{"formula": "aluminum trifluoride", "sg": "#146", "xc": "HSE06", "calculated direct band gap [eV]": 8.65, "measured": "AlF3 (R-3c): band gap 11.0 eV (approximate value)"}
{"formula": "C1 Co1 Na1", "sg": "#64", "xc": "r²SCAN", "formation energy from the elements [eV atom⁻¹]": 0.32}
{"formula": "Cr1 Fe5 N2 Ti6", "sg": "#166", "xc": "r²SCAN", "average volume per atom [A^3/atom]": 12.4}
{"formula": "Ca3Y2Sb4", "sg": "Cc", "xc": "r²SCAN", "theoretical density [g/cm3]": 4.81, "energy relative to the most stable decomposition products [meV atom⁻¹]": 24, "cohesion energy [eV atom⁻¹]": 4.03}
{"formula": "C1 Nb1 Ni1", "sg": "#51", "xc": "r²SCAN", "bulk elastic modulus [GPa]": 249}
{"formula": "Mg1 O12 Ti7", "sg": "#15", "xc": "r²SCAN", "average volume per atom [A^3/atom]": 10.6}
{"formula": "dhcp iron(I) hydride", "xc": "r²SCAN", "magnetic moment [μB per atom]": 1.29, "measured": "FeH (ε' (double hcp), P63/mmc): saturation moment per atom 1.1 μB (0 K, approximate, x about 1)"}
{"formula": "Ga1 Hf1 O6 Sb1", "sg": "#14", "xc": "r2SCAN+rVV10", "calculated direct band gap [eV]": 2.88}
{"formula": "Ag3 Au1 K2 Te3", "sg": "#12", "xc": "r2SCAN+rVV10", "theoretical density [g/cm3]": 6.45, "cohesion energy [eV atom⁻¹]": 3.03}
{"formula": "Fe1 Li1 S3 Ta1", "sg": "#156", "xc": "r2SCAN+rVV10", "theoretical density [g/cm3]": 5.78, "cohesion energy [eV atom⁻¹]": 5.10}
{"formula": "Ca2 F3 P1 Sn1", "sg": "#164", "xc": "r²SCAN", "remark": "without spin-orbit coupling", "calculated Eg [eV]": 0.05}
{"formula": "calcium scandium oxide", "sg": "#227", "xc": "r²SCAN", "theoretical density [g/cm3]": 3.46, "energy relative to the most stable decomposition products [meV atom⁻¹]": 25, "cohesion energy [eV atom⁻¹]": 6.74, "measured": "CaSc2O4 (Pnma): density 3.89 g/cm³"}
{"formula": "Cr1 Nb15 O13", "sg": "#123", "case": "double counting: following, bands: r2scan, kelvin: 600", "xc": "r2SCAN+DMFT at 600 K, paramagnetic", "Eg (DMFT, paramagnetic) [eV]": 0.0, "DMFT local moment μ_loc (instantaneous) [Bohr magnetons]": 2.52}
{"formula": "As4 Sn2 Ti1", "sg": "#164", "xc": "r2SCAN+rVV10", "average volume per atom [A^3/atom]": 25.6}
{"formula": "Cr2TiNb10VO8", "sg": "P4/mmm", "xc": "r²SCAN", "theoretical density [g/cm3]": 7.26, "cohesion energy [eV atom⁻¹]": 6.25, "electronic density of states at the Fermi level N(EF) [per eV per atom]": 0.534}
{"formula": "Li2TlBi", "sg": "P63/mmc", "xc": "HSE06 with spin-orbit coupling", "HSE06+SOC band gap [eV]": 0.00, "E_inv (HSE06, negative for inverted bands) [eV]": -0.47}